According to r²SCAN, CaPtGaAl2 (space group I4mm) has a calculated band gap of 0.00 eV.
According to r2SCAN+rVV10, BaRh2Bi2 (space group P21/m) has an elastic constant (C46) of -8.0 GPa.
According to r²SCAN, Ba2LaAg6 (space group P6/mmm) has an elastic constant (C11) of 75.7 GPa, an elastic constant (C12) of 49.7 GPa, an elastic constant (C13) of 30.9 GPa, an elastic constant (C33) of 40.4 GPa and an elastic constant (C44) of 16.0 GPa.
At the r²SCAN level, CuMg30ZnO32 (space group P4/mmm) shows a site moments (Cu) of 0.68 μB.